| compound | space group | system | theory | remark | E_form [eV per atom] | experimental value |
|---|---|---|---|---|---|---|
| CsLaTa2O6 | Fm-3m, cubic | - | DFT-PBEsol | - | -2.8 | - |
| Ge2SnS3Se3 | P3m1, trigonal | - | DFT-HSE06 | doubtful: it includes the strain energy of another functional's geometry | -0.2 | - |
| CsK2OCl | P4/mbm, tetragonal | - | DFT-HSE06 | doubtful: it includes the strain energy of another functional's geometry | -1.4 | - |
| Pd3Ge | Fm-3m, cubic | - | DFT-r2SCAN | - | -0.3 | - |
| copper germanium telluride (Cu2GeTe3) | Cm, monoclinic | - | DFT-PBEsol | - | 0.0 | Cu2GeTe3 (phase not stated): formation enthalpy -92 kJ/mol (298 K, EMF) |
| HfNiSi2 | Pmn21 | - | DFT (LDA) | doubtful: it includes the strain energy of another functional's geometry | -0.7 | - |
| Fe2Cu4SeS3 | Cm, monoclinic | - | DFT-PBEsol | - | -0.2 | - |
| Sr3TiSnO7 | I4mm, tetragonal | - | DFT (LDA) | doubtful: it includes the strain energy of another functional's geometry | -3.1 | - |
| ZrPd8 | I4/mmm | - | SevenNet-l3i5 (machine-learned potential) | - | -0.4 | - |
| Mo2VReS8 | Imm2, orthorhombic | - | HSE06+D3(BJ) | - | -1.1 | - |
| Ta5W4Ru | P4/mmm, tetragonal | - | DFT-PBEsol | - | -0.2 | - |
| PuPd3C | Pm-3m, cubic | - | DFT-r2SCAN | - | -0.1 | - |
| Sb3GaS4Te2 | Cm | - | DFT-r2SCAN | - | -0.2 | - |
| La4AsS3 | R-3m, rhombohedral | - | PET-OMat-S (machine-learned potential) | - | -2.0 | - |
| Al7P2AsSb4 | R3m, rhombohedral | - | MS-PBEl | doubtful: it includes the strain energy of another functional's geometry | -0.3 | - |
| InAu3O6 | P-1, triclinic | - | SCAN+rVV10 | - | -0.7 | - |
| HfTa2Si2 | P4/mbm, tetragonal | - | DFT-r2SCAN | - | -0.7 | - |
| Tl2ZnS2 | Ibam, orthorhombic | - | DFT-HSE06 | doubtful: it includes the strain energy of another functional's geometry | -0.5 | - |
| NiAs-type NbS | P63/mmc | started as NiAs type | DFT (LDA) | - | -1.2 | - |
| AgCu3Bi3 | I4mm | - | MS1 | doubtful: it includes the strain energy of another functional's geometry | 0.2 | - |
| Y3PdIn5 | P-62m, hexagonal | - | r2SCAN+SOC | - | -0.7 | - |
| TiNb4 | C2/m, monoclinic | - | RPA@r2SCAN | - | 0.0 | - |
| HfZrO4 | Pmmn | - | LAK | doubtful: it includes the strain energy of another functional's geometry | -3.8 | - |
| Mg2In2O5 | P63/mmc | - | SCAN | doubtful: it includes the strain energy of another functional's geometry | -2.3 | - |